Computed values

LAK on r2SCAN geometries gives an H atom (neighbours Zn at 1.70 Å (which has 3 O), In at 1.91 Å (5 O); nearest O at 2.71 and 2.74 Å) at an O vacancy holding one H (charge -1; as H on metal; the missing O was bonded to 1 In, 1 Ga and 1 Zn; nearest metals Zn at 2.0 Å, In at 2.1 Å, Ga at 2.2 Å, Ga at 2.6 Å and Ga at 2.9 Å) in InGaZnO4 in the amorphous state (remark: such values missed their lab check, which had only other elements; a learned potential made the glass; it may ionize in a larger cell; metals trap two of the electrons, and in HSE06 such forms are almost never as stable as charge +1) a ²H quadrupole coupling constant C_Q of 0.067 MHz and an asymmetry parameter of the nuclear quadrupole interaction of 0.18.